DFT (r2SCAN) predicts that polar orthorhombic (Pca21) Hf0.75Zr0.25O2 with Ca on 6.25% of the cation sites and compensating vacancies on 3.12% of the O sites (zero external stress, one special quasi-random Hf23Zr7Ca2O62 cell, domain-wall-free switching with interchange of the spacer and polar layers) (remark: not checked against measurements) has an activation barrier for ferroelectric switching of 63.0 meV per formula unit, a ΔE between final and initial polarization states, E_final − E_initial, with dopants kept on their original sites of 43.8 meV per formula unit and a ½ΔP on switching, c-axis component of 44.6 μC cm⁻². HSE06 ΔSCF on r2SCAN geometries predicts that an O atom (of a hydroxyl; neighbours Ga at 1.99 Å (which has 5 O), Ga at 2.01 Å (5 O); H at 0.966 Å; 0.97 Å from the defect) at interstitial H (charge -1; as a hydroxyl; nearest metals Ga at 2.5 Å, Ga at 2.5 Å, Ga at 2.6 Å, Ga at 3.0 Å and Ga at 3.1 Å) in gallium zinc oxide (amorphous, 2 Ga per 1 Zn) (remark: a learned potential made the glass; metals trap two of the electrons; includes a lasting rearrangement of the glass; without the cell's charged background, about 0.2 eV higher per unit of positive charge) has a ΔE_B(O 1s) with respect to the pristine-film O average of 0.48 eV. HISS predicts that interstitial H near the SiO2/Si(110) interface (1.3 Å deep in the amorphous SiO2 measured from interface #1, number of Si bonds 2 for charge +1 e and 1 for charge -1 e) (remark: one site in one model; shallow levels aren't counted; its rebonding leaves an atom further out short of a bond; its depth differs with its charge) has a preferred charge state for a Fermi level at the Si valence-band edge of 1 e and a q at E_F = E_CBM of Si of -1 e. PBE0-D3(BJ) on r2SCAN+rVV10 geometries gives one HCl molecule in GeS2 with an amorphous structure (lowest-energy site in one cell, centered 3.56 Å from the nearest atom of the pristine glass, shortest contact H–S 2.37 Å) (remark: not checked against measurements; a learned potential made the glass; for the intact gas, which may also react with the glass) an energy of solution from the gas phase (negative if energetically favourable) of -0.47 eV. ωB97M-V without VV10//ωB97X-D3(BJ) predicts that gaseous AsH(NEt2)2 (name: bis(diethylamino)arsine) has a permanent electric dipole moment of 1.19 D. ωB97M-V/SMD//B3LYP-D4 gives the H3PO4-assisted hydrolysis of the Ge–H bond in GeH3-H in aqueous solution (3 extra explicit H2O, [etchant] = 1 M, direct route, no adduct) (remark: this method missed its lab check; ωB97M-V's barriers for Ge and SiGe are far above those from measured etch rates) a gas-phase electronic energy component of the Gibbs free energy of activation at 25 °C of 250.2 kJ/mol, a continuum solvation term of the activation Gibbs energy ΔG‡ at 25 °C of -137.2 kJ/mol, a contribution of the zero-point energy change to the free energy of activation at 25 °C of 5.5 kJ/mol, a thermal enthalpy part of the Gibbs energy barrier at 25 °C of 0.1 kJ/mol and a −TΔ‡S (25 °C) of 41.5 kJ/mol. PBEsol ΔSCF on r2SCAN+rVV10 geometries gives a C atom (in C5MoO5; bonded to O and Mo; one of 5 alike) of reacted Mo(CO)6 (split into C5MoO5 (on Ge and Si) and CO (on Si)) on bare Si0.5Ge0.5(100) in the p(2×2) buckled-dimer reconstruction (areal coverage of 0.82 per square nanometer) (remark: not checked against measurements; one random arrangement of the alloy; other products may be lower; less sure, as electrons probably drifted into a level that the hole pulls down) a core-electron binding-energy shift of C 1s relative to C bonded to O and Mo in molybdenum hexacarbonyl vapour of -1.90 eV. hybrid DFT (HSE06) predicts that a defect pair of N substituting for O and As substituting for Ge in rutile germania (charge +1, spin 1/2, about Cs symmetry, nucleus: As with 5 O at 1.81 to 1.86 Å and 1 N at 1.88 Å, part of the defect, 1.88 Å from the atom with the most spin) has a ⁷⁵As nuclear quadrupole coupling constant of -65.1 MHz, an EFG asymmetry parameter η of 0.57, a net unpaired spin inside the atomic Voronoi polyhedron of -0.008 electrons, a N_s↑ − N_s↓ in the atom's PAW sphere of -0.005 electrons and a N_p↑ − N_p↓ in the atom's PAW sphere of -0.010 electrons. DFT (r2SCAN) gives substitutional Ga on an Hf site near the amorphous HfO2/amorphous In3GaZn2O8 interface (a-HfO2 side, 1.2 Å from interface 2, site with 6 O nearest neighbors) (remark: one site in one model; a metastable level in HSE06; involves a charge at which the stack's own anions bond to each other; the same calculation in HSE06 missed its lab check) a defect level (+1/0) above E_V of a-In3GaZn2O8 of 0.96 eV. RPBE on r2SCAN geometries gives substitutional In on the Mo site in amorphous Mo2C (sample mean, one value per site) (remark: not checked against measurements; a learned potential made the glass) a substitutional defect formation energy (bulk In and bulk Mo reservoirs) of 1.72 eV. HISS gives a defect pair of an In-site vacancy and Ga substituting for In in bixbyite indium(III) oxide (first In site 6-coordinate by O, mean 2.18 Å, second In site 6-coordinate by O, mean 2.19 Å, spin-only moments 1 μB (charge -2) and 0 μB (charge -3), charge -2 in a higher-lying local minimum) (remark: one charge is never the lowest (negative U); the host also self-traps holes; from an extrapolated curve; such barriers missed their lab check, and real ones can be far lower) a classical hole capture barrier at charge -3 from the configuration coordinate diagram of 0.24 eV. hybrid DFT (HSE06) gives an interstitial Mn atom in monoclinic tungsten(VI) oxide (P21/c) (remark: a lower state may be missing; a less sure level; may be too deep; less sure for a partly filled d or f shell; the host's gap is unsure; this method missed its lab check) a trap level E_t − E_v (2+/+) of 3.13 eV and a trap depth E_c − E_t (2+/+) of 0.03 eV.